{"formula": "gaseous AsCl3", "case": "name: arsenic trichloride", "xc": "binary-encounter-Bethe (BEB) theory on G0W0 levels//ωB97X-D3(BJ)", "remark": "not checked against measurements", "electron-impact ionization rate coefficient (Maxwellian electrons, kT = 2 eV) [m³/s]": 2.6e-16, "electron-impact ionization rate coefficient (Maxwellian electrons, kT = 3 eV) [m³/s]": 2.6e-15, "electron-impact ionization rate coefficient (Maxwellian electrons, kT = 5 eV) [m³/s]": 1.8e-14, "electron-impact ionization rate coefficient (Maxwellian electrons, kT = 10 eV) [m³/s]": 9.9e-14}
{"formula": "gaseous V(O)Me3", "case": "name: trimethyloxovanadium", "xc": "binary-encounter-Bethe (BEB) theory on G0W0 levels//ωB97X-D3(BJ)", "remark": "not checked against measurements", "electron-impact ionization rate coefficient (Maxwellian electrons, kT = 2 eV) [m³/s]": 2.9e-16, "electron-impact ionization rate coefficient (Maxwellian electrons, kT = 3 eV) [m³/s]": 2.7e-15, "electron-impact ionization rate coefficient (Maxwellian electrons, kT = 5 eV) [m³/s]": 1.9e-14, "electron-impact ionization rate coefficient (Maxwellian electrons, kT = 10 eV) [m³/s]": 1e-13}
{"formula": "gaseous CoCp(C2Me2)", "case": "name: (2-butyne)(cyclopentadienyl)cobalt", "xc": "binary-encounter-Bethe (BEB) theory on G0W0 levels//ωB97X-D3(BJ)", "remark": "not checked against measurements; a ground state's spin is unsure", "electron-impact ionization rate coefficient (Maxwellian electrons, kT = 2 eV) [m³/s]": 1.2e-15, "electron-impact ionization rate coefficient (Maxwellian electrons, kT = 3 eV) [m³/s]": 7.6e-15, "electron-impact ionization rate coefficient (Maxwellian electrons, kT = 5 eV) [m³/s]": 4.1e-14, "electron-impact ionization rate coefficient (Maxwellian electrons, kT = 10 eV) [m³/s]": 1.9e-13}
{"formula": "gaseous CaMe", "case": "name: methylcalcium", "xc": "binary-encounter-Bethe (BEB) theory on G0W0 levels//ωB97X-D3(BJ)", "remark": "not checked against measurements", "electron-impact ionization rate coefficient (Maxwellian electrons, kT = 2 eV) [m³/s]": 3e-15, "electron-impact ionization rate coefficient (Maxwellian electrons, kT = 3 eV) [m³/s]": 1.1e-14, "electron-impact ionization rate coefficient (Maxwellian electrons, kT = 5 eV) [m³/s]": 3.7e-14, "electron-impact ionization rate coefficient (Maxwellian electrons, kT = 10 eV) [m³/s]": 1.1e-13}